{"formula": "free-standing (011) slab of polar orthorhombic (Pca21) ZrO2 with 8 cation layers", "case": "bulk P along [001], HF surface density of 3 per 38 Å² on each of the two faces", "xc": "r2SCAN+rVV10", "remark": "not checked against measurements; includes the effect of the field from its faces' net charge", "surface excess stress per side of the slab, parallel to the 5.27 Å cell axis (negative if compressive) [N/m]": -1.07, "excess in-plane normal force per unit width per face perpendicular to the 5.27 Å cell edge (positive in tension) [N/m]": -2.57, "per-face excess shear stress magnitude along the 5.27 Å cell vector [N/m]": 0.35}